DFT results

Task: estimate the r²SCAN-D4/SMD//B3LYP-D4 result for the aqueous cleavage of the Si-O bond of Si(OSi(OH)3)F2-OSi(OH)3 (a cluster model of SiO2) by F⁻ (3 extra explicit H2O, [etchant] = 1 M, associative pathway) (remark: this method missed its lab check).
Answer: Gibbs energy of the third intermediate relative to the separated reactants (adduct, 25 °C) 19.7 kJ/mol, Gibbs energy of the fourth intermediate relative to the separated reactants (adduct, 25 °C) 16.4 kJ/mol, Gibbs energy of the fifth intermediate relative to the separated reactants (adduct, 25 °C) 15.7 kJ/mol and Gibbs energy of the product complex relative to the separated reactants (25 °C) -17.2 kJ/mol

Task: estimate the ωB97M-V/C-PCM//B3LYP-D4 result for the aqueous cleavage of the Al-O bond of Al(OH)2(H2O)-OSi(OH)3 (a cluster model of a silicate of Al) by two HF (microsolvated by 3 additional H2O, c(preassociated etchant) = 1 mol/L, entering ligand first adds to the metal center) (remark: this method missed its lab check; includes the metal's uptake of water; the metal may hold too few waters; forms with a further bridge, which can be much lower, were left out).
Answer: Gibbs energy of the third intermediate relative to the separated reactants (with the bond whole and a new group other than water on the metal, 25 °C) -74.2 kJ/mol, Gibbs energy of the fourth transition state relative to the separated reactants (Al-O breaks, 25 °C) -63.1 kJ/mol and Gibbs energy of the product complex relative to the separated reactants (25 °C) -78.4 kJ/mol

Task: estimate the ωB97M-V/SMD//B3LYP-D4 result for the cleavage of the Si-N bond in SiF3-N(SiH3)2 (Si3N4 cluster model) by aqueous HF in the presence of H3PO4 (associative reaction path, 1 M etchant as a preformed complex, 3 added explicit waters) (remark: this method missed its lab check).
Answer: Gibbs energy of the third intermediate relative to the separated reactants (adduct, 25 °C) -24.4 kJ/mol, Gibbs energy of the fourth transition state relative to the separated reactants (Si-N breaks, 25 °C) -9.6 kJ/mol and Gibbs energy of the product complex relative to the separated reactants (25 °C) -33.8 kJ/mol

Q: What does PBE0-D3(BJ)/SMD//B3LYP-D4 give for the aqueous cleavage of the Si-O bond of Si(NHSiH3)2(OH)-OSiH3 (a cluster model of silicon oxynitride) by acid hydrolysis with H3O⁺ (3 further explicit waters, etchant at 1 mol/L, associative path) (remark: this method missed its lab check)?
A: The Gibbs energy of the third intermediate relative to the separated reactants (adduct, 25 °C) is 36.7 kJ/mol, the Gibbs energy of the fourth transition state relative to the separated reactants (2 H transfers, 25 °C) is 56.8 kJ/mol, the Gibbs energy of the fourth intermediate relative to the separated reactants (adduct, 25 °C) is 52.1 kJ/mol, the Gibbs energy of the fifth transition state relative to the separated reactants (Si-O breaks, 25 °C) is 65.8 kJ/mol and the Gibbs energy of the product complex relative to the separated reactants (25 °C) is 15.5 kJ/mol.

Task: estimate the LC-ωPBE-D3(BJ)/SMD//B3LYP-D4 result for the aqueous cleavage of the Si-N bond of Si(NH2)2F-NHSiH3 (a cluster model of silicon nitride) by water (helped by H3PO4) (3 further explicit waters, etchant at 1 mol/L, associative path) (remark: this method missed its lab check).
Answer: Gibbs energy of the third intermediate relative to the separated reactants (adduct, 25 °C) -59.9 kJ/mol, Gibbs energy of the fourth transition state relative to the separated reactants (2 H transfers, 25 °C) -59.9 kJ/mol, Gibbs energy of the fourth intermediate relative to the separated reactants (adduct, 25 °C) -70.7 kJ/mol, Gibbs energy of the fifth transition state relative to the separated reactants (Si-O breaks, 25 °C) -4.2 kJ/mol, Gibbs energy of the fifth intermediate relative to the separated reactants (adduct, 25 °C) -53.2 kJ/mol and Gibbs energy of the sixth transition state relative to the separated reactants (Si-O forms, 25 °C) -12.7 kJ/mol

Q: What does DLPNO-CCSD(T)/CBS//B3LYP-D4 plus ωB97M-V/SMD solvation give for the HF-facilitated reaction of water with SiCl3-Cl that breaks the Si–Cl bond in aqueous solution (3 extra explicit H2O, [etchant] = 1 M, associative pathway) (remark: this method missed its lab check)?
A: The Gibbs energy of the third intermediate relative to the separated reactants (adduct, 25 °C) is 30.9 kJ/mol, the Gibbs energy of the fourth transition state relative to the separated reactants (Si-Cl breaks, 25 °C) is 38.4 kJ/mol and the Gibbs energy of the product complex relative to the separated reactants (25 °C) is -13.6 kJ/mol.

Q: What does ωB97M-V/C-PCM//B3LYP-D4 give for Si nitride Si-N bond cleavage by OH⁻ (SiF3-NHSi(OH)3 cluster, aqueous phase) (3 extra explicit H2O, [etchant] = 1 M, associative pathway) (remark: this method missed its lab check)?
A: The Gibbs energy of the third intermediate relative to the separated reactants (adduct, 25 °C) is -87.2 kJ/mol, the Gibbs energy of the fourth transition state relative to the separated reactants (Si-N breaks, 25 °C) is -79.1 kJ/mol and the Gibbs energy of the product complex relative to the separated reactants (25 °C) is -116.3 kJ/mol.

Task: estimate the r²SCAN-D4/SMD//B3LYP-D4 result for the reaction of the HF2⁻ anion with TiF3–OTi(OH)3 (model compound for TiO2) that cleaves the Ti–O linkage in water (with 3 extra explicit water molecules and 1 M etchant, route where the new group first attaches to the metal) (remark: this method missed its lab check; includes the metal's uptake of water; the metal may hold too few waters; forms with a further bridge, which can be much lower, were left out).
Answer: Gibbs energy of the third intermediate relative to the separated reactants (with the bond whole and a new group other than water on the metal, 25 °C) -82.8 kJ/mol, Gibbs energy of the fourth transition state relative to the separated reactants (Ti-O breaks, 25 °C) -42.1 kJ/mol and Gibbs energy of the product complex relative to the separated reactants (25 °C) -79.1 kJ/mol

Task: estimate the ωB97M-V/C-PCM//B3LYP-D4 result for the reaction [SiF3–OB(OH)3]⁻(aq) + HF2⁻(aq) (Si–O cleavage, borosilicate glass cluster model) (3 extra explicit H2O, [etchant] = 1 M, associative pathway) (remark: this method missed its lab check; continuum solvation is poor at so high a charge).
Answer: Gibbs energy of the third intermediate relative to the separated reactants (adduct, 25 °C) -10.2 kJ/mol, Gibbs energy of the fourth transition state relative to the separated reactants (Si-O breaks, 25 °C) 13.6 kJ/mol and Gibbs energy of the product complex relative to the separated reactants (25 °C) -30.1 kJ/mol

Q: What does ωB97M-V/C-PCM//B3LYP-D4 give for the breaking of the Si-N bond by F⁻(aq) in silicon nitride modeled as the cluster Si(NH2)2F-NHSiH3 (6 extra explicit H2O, [etchant] = 1 M, associative pathway) (remark: this method missed its lab check)?
A: The Gibbs energy of the third intermediate relative to the separated reactants (adduct, 25 °C) is -18.9 kJ/mol, the Gibbs energy of the fourth transition state relative to the separated reactants (2 H transfers, 25 °C) is 46.4 kJ/mol, the Gibbs energy of the fourth intermediate relative to the separated reactants (adduct, 25 °C) is 11.4 kJ/mol, the Gibbs energy of the fifth transition state relative to the separated reactants (Si-F forms and H transfer, 25 °C) is 52.1 kJ/mol, the Gibbs energy of the fifth intermediate relative to the separated reactants (adduct, 25 °C) is 5.9 kJ/mol and the Gibbs energy of the sixth intermediate relative to the separated reactants (adduct, 25 °C) is 14.5 kJ/mol.

Q: What does LC-ωPBE-D3(BJ)/SMD//B3LYP-D4 give for the aqueous cleavage of the Ge-O bond of Ge(OH)2F-OGe(OH)3 (a cluster model of GeO2) by F⁻ (3 further explicit waters, etchant at 1 mol/L, associative path) (remark: this method missed its lab check)?
A: The Gibbs energy of the third intermediate relative to the separated reactants (adduct, 25 °C) is 16.6 kJ/mol, the Gibbs energy of the fourth transition state relative to the separated reactants (Ge-O breaks, 25 °C) is 17.1 kJ/mol and the Gibbs energy of the product complex relative to the separated reactants (25 °C) is -15.9 kJ/mol.

Q: What does ωB97M-V/C-PCM//B3LYP-D4 give for the aqueous cleavage of the Si-N bond of Si(NHSiH3)2(OH)-NHSiH3 (a cluster model of silicon nitride) by water (helped by H3PO4) (3 further explicit waters, etchant at 1 mol/L, associative path) (remark: this method missed its lab check)?
A: The Gibbs energy of the third intermediate relative to the separated reactants (adduct, 25 °C) is 38.2 kJ/mol, the Gibbs energy of the fourth transition state relative to the separated reactants (2 H transfers, 25 °C) is 41.5 kJ/mol, the Gibbs energy of the fourth intermediate relative to the separated reactants (adduct, 25 °C) is 21.5 kJ/mol, the Gibbs energy of the fifth intermediate relative to the separated reactants (adduct, 25 °C) is 15.7 kJ/mol, the Gibbs energy of the sixth transition state relative to the separated reactants (Si-N breaks, 25 °C) is 30.6 kJ/mol and the Gibbs energy of the product complex relative to the separated reactants (25 °C) is -14.0 kJ/mol.